formula & space group & case & functional & remark & result & experiment \\
\hline
Pb3Sn3SeS5 & Cm & -1.5% biaxial strain in the (100) plane & DFT-PBEsol & - & E(ε) − E(0) 2.917 meV atom⁻¹; average of the two in-plane principal stresses (tension taken as positive) -1.256 GPa & - \\
VCr2SiC4 & P3m1 & - & DFT-PBEsol & - & lowest optical phonon frequency at Γ (imaginary shown as negative) 115.3 cm⁻¹ & - \\
Al1 Ga3 N1 P3 & Pm & - & mBJ & - & CBM effective mass 0.25 m_0 & - \\
α-GeS & - & [010]–[100] shear strain: +1.5% & DFT-HSE06 & - & calculated band-gap energy 1.75 eV & unstrained GeS (B16, Pnma): band gap = 1.77 eV \\
HfSn2Se6 & R-3 & - & HSE06+D3(BJ) & - & average volume per atom 24.7 Å3/atom & - \\
W3Te4 & P63/m & +3% uniaxial strain along [1-100], other dimensions held & PET-OMat-S (machine-learned potential) & without LO-TO splitting & highest optical phonon frequency at Γ 198 cm⁻¹ & - \\
Nb1 S5 V1 & Pnma & - & DFT-HSE06 & - & average volume per atom 30.4 Å3/atom & - \\
Hf3 W2 & R$\bar{3}$m & - & DFT-HSE06 & - & bulk modulus 161 GPa & - \\